{"formula": "HgMnI2", "sg": "R-3m", "xc": "r²SCAN+U+rVV10", "Mn–I nearest-neighbor distance [angstrom]": 2.90, "Hg–I nearest-neighbor distance [angstrom]": 3.90}
{"formula": "C12H10BrN3O2S", "sg": "#2", "xc": "r²SCAN+rVV10", "H–N nearest-neighbor distance [angstrom]": 1.01, "C–H nearest-neighbor distance [angstrom]": 1.08, "C–O nearest-neighbor distance [angstrom]": 1.21, "C–N nearest-neighbor distance [angstrom]": 1.29, "nearest-neighbour C–C distance [angstrom]": 1.37, "C–S nearest-neighbor distance [angstrom]": 1.69}
{"formula": "Ba4CeTh3As8", "sg": "#166", "xc": "r²SCAN+rVV10", "Ce–As nearest-neighbor distance [angstrom]": 2.98, "Th–As nearest-neighbor distance [angstrom]": 3.00, "Ba–As nearest-neighbor distance [angstrom]": 3.32}
{"formula": "Tl4CdPu3O12", "sg": "#229", "xc": "r²SCAN+U", "Pu–O nearest-neighbor distance [angstrom]": 1.93, "Cd–O nearest-neighbor distance [angstrom]": 2.36, "Tl–O nearest-neighbor distance [angstrom]": 3.03}
{"formula": "Cu3(CO3)2(OH)2", "sg": "P21/c", "xc": "r2SCAN", "H–O nearest-neighbor distance [angstrom]": 0.97, "C–O nearest-neighbor distance [angstrom]": 1.28, "Cu–O nearest-neighbor distance [angstrom]": 1.93}
{"formula": "La5CoSi2", "sg": "Pbam", "xc": "r2SCAN", "La–Co nearest-neighbor distance [angstrom]": 2.54, "La–Si nearest-neighbor distance [angstrom]": 3.16}
{"formula": "RbNaMg2Br6", "sg": "#15", "xc": "r²SCAN+rVV10", "Mg–Br nearest-neighbor distance [angstrom]": 2.44, "Na–Br nearest-neighbor distance [angstrom]": 2.84, "Rb–Br nearest-neighbor distance [angstrom]": 3.30}
{"formula": "C32H36Al2Cl2CrN2S2", "sg": "#2", "xc": "r²SCAN+rVV10", "Al–Cl nearest-neighbor distance [angstrom]": 2.32}
{"formula": "Mn3Cr(PO4)4", "sg": "#6", "xc": "r²SCAN+U", "P–O nearest-neighbor distance [angstrom]": 1.50, "Mn–O nearest-neighbor distance [angstrom]": 1.84, "Cr–O nearest-neighbor distance [angstrom]": 1.92}
{"formula": "Ti8Ta2Rh", "sg": "#12", "xc": "r2SCAN", "Ti–Rh nearest-neighbor distance [angstrom]": 2.58, "nearest-neighbour Ti–Ti distance [angstrom]": 2.68, "Ti–Ta nearest-neighbor distance [angstrom]": 2.79}
{"formula": "HgGa2Se3S", "sg": "#1", "xc": "r²SCAN+rVV10", "Ga–S nearest-neighbor distance [angstrom]": 2.29, "Ga–Se nearest-neighbor distance [angstrom]": 2.41, "Hg–S nearest-neighbor distance [angstrom]": 2.58}
{"formula": "Lu6SeO12", "sg": "#148", "xc": "r2SCAN", "Se–O nearest-neighbor distance [angstrom]": 1.84, "Lu–O nearest-neighbor distance [angstrom]": 2.13}
{"formula": "Pd6Ag5Te", "sg": "#71", "xc": "r2SCAN", "Pd–Te nearest-neighbor distance [angstrom]": 2.65, "Pd–Ag nearest-neighbor distance [angstrom]": 2.71}
{"formula": "MgGeF4", "sg": "#5", "xc": "r²SCAN+rVV10", "Ge–F nearest-neighbor distance [angstrom]": 1.86, "Mg–F nearest-neighbor distance [angstrom]": 1.89}
{"formula": "FrTlI2", "sg": "R-3m", "xc": "r²SCAN+rVV10", "Tl–I nearest-neighbor distance [angstrom]": 3.53, "Fr–I nearest-neighbor distance [angstrom]": 3.86}
{"formula": "Sr2Sn3Bi3", "sg": "P-62m", "xc": "r²SCAN+rVV10", "nearest-neighbour Sn–Sn distance [angstrom]": 3.03, "Sn–Bi nearest-neighbor distance [angstrom]": 3.25, "Sr–Sn nearest-neighbor distance [angstrom]": 3.43}
{"formula": "Sr2Pd3PtGa4", "sg": "#115", "xc": "r2SCAN", "Pd–Ga nearest-neighbor distance [angstrom]": 2.53, "Pt–Ga nearest-neighbor distance [angstrom]": 2.53, "Sr–Pd nearest-neighbor distance [angstrom]": 3.32}
{"formula": "URuSn", "sg": "P-62m", "xc": "r2SCAN", "Ru–Sn nearest-neighbor distance [angstrom]": 2.73, "U–Ru nearest-neighbor distance [angstrom]": 2.98}
{"formula": "Y3RhPt2Zn2In", "sg": "Amm2", "xc": "r2SCAN", "Rh–Zn nearest-neighbor distance [angstrom]": 2.63, "Rh–In nearest-neighbor distance [angstrom]": 2.70, "Y–Rh nearest-neighbor distance [angstrom]": 2.76, "Pt–Zn nearest-neighbor distance [angstrom]": 2.79, "Y–Pt nearest-neighbor distance [angstrom]": 2.91}
{"formula": "Sc3Rh4Al", "sg": "#166", "xc": "r2SCAN", "Sc–Rh nearest-neighbor distance [angstrom]": 2.63, "Rh–Al nearest-neighbor distance [angstrom]": 2.69}
{"formula": "Cs2Ca2BiAs", "sg": "#99", "xc": "r²SCAN+rVV10", "Ca–As nearest-neighbor distance [angstrom]": 2.99, "Ca–Bi nearest-neighbor distance [angstrom]": 3.19, "Cs–Bi nearest-neighbor distance [angstrom]": 3.80, "Cs–As nearest-neighbor distance [angstrom]": 3.85}
{"formula": "Li3Sc2HfS6", "sg": "#12", "xc": "r2SCAN", "Hf–S nearest-neighbor distance [angstrom]": 2.56, "Sc–S nearest-neighbor distance [angstrom]": 2.59, "Li–S nearest-neighbor distance [angstrom]": 2.62}
{"formula": "Ba4SrAg2", "sg": "#11", "xc": "r2SCAN", "Sr–Ag nearest-neighbor distance [angstrom]": 3.21, "Ba–Ag nearest-neighbor distance [angstrom]": 3.25}
{"formula": "BaSrGaGe", "sg": "#38", "xc": "r2SCAN", "Ga–Ge nearest-neighbor distance [angstrom]": 2.65, "Sr–Ga nearest-neighbor distance [angstrom]": 3.35, "Ba–Ge nearest-neighbor distance [angstrom]": 3.41}